Simulation summary

compound; symmetry; case; method; remark; result
Li2NbOsO6; R-3; -; DFT (PBEsol); not the ground state; "near-Fermi-level density of states (DOS, window half-width ≈ 0.4 eV) 0.431 states/eV per atom; spin polarisation in the vicinity of the Fermi level 16.76 %; maximum local spin moment 0.579 μ_B"
orthorhombic AuBaRhSr3; Pmm2; -; DFT (PBEsol); -; near-Fermi-level density of states (DOS, window half-width ≈ 0.4 eV) 0.502 states/eV per atom
tetragonal Ca4GeP; P4/mmm; scandium-on-calcium substitution, 1/16 substitution; DFT-LDA; -; near-Fermi-level density of states (DOS, window half-width ≈ 0.4 eV) 0.485 states/eV per atom
cubic NbV2; Fd-3m; -; r2SCAN meta-GGA; -; near-Fermi-level density of states (DOS, window half-width ≈ 0.4 eV) 1.292 states/eV per atom
orthorhombic C5CrMo2W2; Amm2; oxygen-on-carbon substitution (site 4 of 5), 1/25 substitution; HSE03; -; near-Fermi-level density of states (DOS, window half-width ≈ 0.4 eV) 0.141 states/eV per atom
hexagonal ordered CaZnSi0.5Ge0.5; P-6m2; -; DFT-LDA; doubtful: the average over energy may be far from the value at the Fermi level itself, and can even change the other way; near-Fermi-level density of states (DOS, window half-width ≈ 0.4 eV) 0.284 states/eV per atom
cubic CoFe2Sn; F-43m; neutral cobalt-on-tin antisite defect, 32 atoms/cell; r2SCAN meta-GGA; -; "near-Fermi-level density of states (DOS, window half-width ≈ 0.4 eV) 0.669 states/eV per atom; spin polarisation in the vicinity of the Fermi level -51.19 %; total spin magnetic moment of the cell 55.53 μ_B; maximum local spin moment 3.066 μ_B"
Rh2Al5; P63/mmc; Sn substituting for Al (next to 8 Al and 4 Rh), 1 in 20; r2SCAN+D3(BJ)-ATM+SOC; -; near-Fermi-level density of states (DOS, window half-width ≈ 0.4 eV) 0.209 states/eV per atom
ScZrSnC; P-3m1; neutral C vacancy (next to 6 Zr), 32-atom cell; HSE06 hybrid DFT; -; near-Fermi-level density of states (DOS, window half-width ≈ 0.4 eV) 0.378 states/eV per atom
rhombohedral ordered Y2AgIn0.5Ga0.5; R-3m; neutral yttrium vacancy defect (14-fold site), 32 atoms/cell; r2SCAN meta-GGA; -; near-Fermi-level density of states (DOS, window half-width ≈ 0.4 eV) 0.579 states/eV per atom
TaNb; R-3m; -; r2SCAN+SOC; -; "near-Fermi-level density of states (DOS, window half-width ≈ 0.4 eV) 0.871 states/eV per atom; mixing enthalpy (reference states: Nb and Ta, both in space group Fd-3m) -28.65 meV atom⁻¹"
theta-tantalum mononitride; P-6m2; palladium-on-tantalum substitution, with 25% palladium; DFT-LDA; -; near-Fermi-level density of states (DOS, window half-width ≈ 0.4 eV) 0.331 states/eV per atom
cubic Al2CMo3; P4_132; -; rev-vdW-DF2; -; near-Fermi-level density of states (DOS, window half-width ≈ 0.4 eV) 0.678 states/eV per atom
monoclinic ordered Zr0.2Ti0.8; C2/m; scandium-on-titanium substitution, 1/24 substitution; r2SCAN+SOC; -; near-Fermi-level density of states (DOS, window half-width ≈ 0.4 eV) 1.454 states/eV per atom
tetragonal CoFe9Pt2; P4/mmm; -; r2SCAN meta-GGA; -; "near-Fermi-level density of states (DOS, window half-width ≈ 0.4 eV) 0.519 states/eV per atom; spin polarisation in the vicinity of the Fermi level -51.32 %; maximum local spin moment 3.010 μ_B"
cubic Au4GeSb3; Pm-3m; neutral gold vacancy defect (next to 6 Sb), 32 atoms/cell; r2SCAN meta-GGA; -; near-Fermi-level density of states (DOS, window half-width ≈ 0.4 eV) 0.430 states/eV per atom
tetragonal Al4CuNi2Pt; P4mm; cadmium-on-aluminum substitution (next to 6 Al and 8 Ni), 1/16 substitution; HSE06 hybrid DFT; -; near-Fermi-level density of states (DOS, window half-width ≈ 0.4 eV) 0.266 states/eV per atom
hexagonal S2TaTe2W; P-6m2; niobium-on-tantalum substitution, with 11.1% niobium; rVV10; doubtful: the cells may differ in a second way, such as a distortion that only some of them made, so their differences needn't come from the stated change; near-Fermi-level density of states (DOS, window half-width ≈ 0.4 eV) 0.671 states/eV per atom
trigonal dizirconium carbide; P-3m1; neutral zirconium interstitial, 27 atoms/cell; DFT-LDA; -; near-Fermi-level density of states (DOS, window half-width ≈ 0.4 eV) 0.875 states/eV per atom
trigonal HfSeTe; P3m1; arsenic-on-selenium substitution (site 1 of 4), 1/16 substitution; rev-vdW-DF2; -; near-Fermi-level density of states (DOS, window half-width ≈ 0.4 eV) 0.208 states/eV per atom
tetragonal AuY2Zn; P4/mmm; silver-on-gold substitution, 1/8 substitution; r2SCAN meta-GGA; -; near-Fermi-level density of states (DOS, window half-width ≈ 0.4 eV) 0.629 states/eV per atom
trigonal CaTe3Y2; P-3m1; neutral tellurium vacancy defect (next to 6 Y), 24 atoms/cell; DFT (PBEsol); -; near-Fermi-level density of states (DOS, window half-width ≈ 0.4 eV) 0.497 states/eV per atom
tetragonal Al3MoRu4; I4/mmm; neutral molybdenum vacancy defect, 32 atoms/cell; HISS; doubtful; near-Fermi-level density of states (DOS, window half-width ≈ 0.4 eV) 0.390 states/eV per atom
Ca2Au3Zn6; P31m; neutral Au interstitial, 33-atom cell; DFT (PBEsol); -; near-Fermi-level density of states (DOS, window half-width ≈ 0.4 eV) 0.383 states/eV per atom
cubic Co7Ge6Zr4; Im-3m; manganese-on-zirconium substitution, with 25% manganese; r2SCAN meta-GGA; doubtful; "near-Fermi-level density of states (DOS, window half-width ≈ 0.4 eV) 0.434 states/eV per atom; total spin magnetic moment of the cell 4.181 μ_B"
monoclinic Al2NiPt3; C2/m; silver-on-platinum substitution (next to 6 Al, 2 Ni and 4 Pt), 1/18 substitution; HSE06 hybrid DFT; -; near-Fermi-level density of states (DOS, window half-width ≈ 0.4 eV) 0.247 states/eV per atom
W3ReS4Se4; Pmm2; neutral S-on-Se antisite (site 2 of 2), 24-atom cell; r2SCAN+rVV10; -; "near-Fermi-level density of states (DOS, window half-width ≈ 0.4 eV) 0.187 states/eV per atom; spin polarisation in the vicinity of the Fermi level 11.73 %; total spin magnetic moment of the cell 1.009 μ_B; maximum local spin moment 0.367 μ_B"
trigonal ordered PtSe1.2Te0.8; P-3m1; -; vdW-DF2; -; near-Fermi-level density of states (DOS, window half-width ≈ 0.4 eV) 0.345 states/eV per atom
monoclinic ordered SnS0.75Se0.25Te; Cm; neutral tin vacancy defect (site 3 of 3), 48 atoms/cell; HSE06 hybrid DFT; -; near-Fermi-level density of states (DOS, window half-width ≈ 0.4 eV) 0.178 states/eV per atom
orthorhombic PdPtTi2; Cmmm; neutral platinum-on-titanium antisite defect, 32 atoms/cell; DFT (PBEsol); -; near-Fermi-level density of states (DOS, window half-width ≈ 0.4 eV) 1.040 states/eV per atom
Pd7Ge; Fm-3m; -; SCAN+rVV10; -; near-Fermi-level density of states (DOS, window half-width ≈ 0.4 eV) 1.096 states/eV per atom
tetragonal Ga5Hf2Mo; I4/mmm; neutral gallium-on-hafnium antisite defect, 32 atoms/cell; HSE06 hybrid DFT; -; near-Fermi-level density of states (DOS, window half-width ≈ 0.4 eV) 0.372 states/eV per atom